Simulation summary

Calculations on substitutional Cu on the Al site at the P-core 30° Shockley partial in aluminium phosphide [F-43m] (Burgers vector 1/6⟨112⟩, line along ⟨110⟩, glide plane (111), core structure: glide set, with its core atoms paired along the line, one defect per 15.5 Å of line) with HSE06 on r2SCAN geometries (remark: not checked against measurements) yield a stable q (core site, E_F − E_V = E_g/2) of -1 e, a lowest-formation-energy charge state in the bulk crystal, E_F at midgap of -1 e, a bulk defect level (+1/0) above E_v of 0.16 eV, a bulk defect level (0/-1) above E_v of 0.63 eV and a bulk defect level (-1/-2) above E_v of 1.35 eV. With HSE06 on r2SCAN geometries, we obtain for W on Si's site at the Frank partial of interstitial type in Si [Fd-3m] (Burgers vector 1/3⟨111⟩, line along ⟨110⟩, fault plane (111), core structure: 5/7 ring, with every atom fourfold, one defect per 15.4 Å of line) (remark: not checked against measurements) a stable q (core site, E_F − E_V = E_g/2) of 0.00 e, a lowest-formation-energy charge state in the bulk crystal, E_F at midgap of 0.00 e, a charge transition level ε(0/-1) at the dislocation core, relative to the bulk VBM of 0.75 eV and a bulk defect level (0/-1) above E_v of 1.11 eV. Calculations on Be interstitial at the Ga-core 90° Shockley partial dislocation in gallium(III) arsenide [F-43m] (Burgers vector 1/6⟨112⟩, line along ⟨110⟩, glide plane (111), core structure: glide set, with the double-period reconstruction, one defect per 16.0 Å of line) with HSE06 on r2SCAN geometries (remark: not checked against measurements) yield a stable q (core site, E_F − E_V = E_g/2) of 2 e, a lowest-formation-energy charge state in the bulk crystal, E_F at midgap of 2 e and a bulk defect level (+2/0) above E_v of 0.76 eV. With HSE06 on r2SCAN geometries, we obtain for Mn_In at the In core of the Lomer edge dislocation in indium(III) phosphide [F-43m] (Burgers vector 1/2⟨110⟩, line along ⟨110⟩, glide plane (001), core structure: 5/7 ring, one defect per 16.7 Å of line) (remark: not checked against measurements; the crystal between the cell's cores is strongly sheared) a stable q (core site, E_F − E_V = E_g/2) of -1 e, a lowest-formation-energy charge state in the bulk crystal, E_F at midgap of -1 e and a bulk defect level (0/-1) above E_v of 0.11 eV. Calculations on Si on Sb's site at the Sb core of the 90° Shockley partial in GaSb [F-43m] (Burgers vector 1/6⟨112⟩, line along ⟨110⟩, glide plane (111), core structure: glide set, with the double-period reconstruction, one defect per 17.3 Å of line) with HSE06 on r2SCAN geometries (remark: not checked against measurements; an electronic state is unsure) yield a stable q (core site, E_F − E_V = E_g/2) of -1 e and a lowest-formation-energy charge state in the bulk crystal, E_F at midgap of -1 e. Calculations on interstitial Mg in amorphous Ga2O3 (Fermi level at mid-gap) with r2SCAN+rVV10 on r2SCAN geometries (remark: not checked against measurements; a learned potential made the glass) yield a most stable charge state of 2 e. Calculations on interstitial Mo in amorphous Ge2As3Se5 (Fermi level at mid-gap) with PBEsol on r2SCAN geometries (remark: not checked against measurements; a learned potential made the glass; no lower charge was tried; the guest binds to a flaw of the glass in some cells; this method may prefer other sites) yield a most stable charge state of 0.00 e. Calculations on interstitial K in amorphous Y2Si2O7 (Fermi level at mid-gap) with HSE06 on r2SCAN geometries (remark: not checked against measurements; a learned potential made the glass) yield a most stable charge state of 1 e. Calculations on a single Pd atom inserted into an amorphous SiCN:H network with 39 at.% H (Fermi level at mid-gap) with r2SCAN+rVV10 on r2SCAN geometries (remark: not checked against measurements; the glass is a bond-switching model) yield a most stable charge state of 0.00 e. With DD-PBE0 on r2SCAN geometries, we obtain for an extra Co atom in amorphous Hf2Si2O5N2 (Fermi level at mid-gap) (remark: not checked against measurements; a learned potential made the glass) a most stable charge state of 2 e. Calculations on interstitial Mo in amorphous Y2Si2O7 (Fermi level at mid-gap) with DFT-r2SCAN (remark: not checked against measurements; a learned potential made the glass) yield a most stable charge state of 2 e. Calculations on interstitial Ni in amorphous GeS2 (Fermi level at mid-gap) with DFT-r2SCAN (remark: not checked against measurements; a learned potential made the glass; the guest binds to a flaw of the glass in some cells) yield a most stable charge state of 0.00 e. Calculations on interstitial Al in amorphous Hf2Si2O5N2 (Fermi level at mid-gap) with DD-PBE0 on r2SCAN geometries (remark: not checked against measurements; a learned potential made the glass) yield a most stable charge state of 3 e.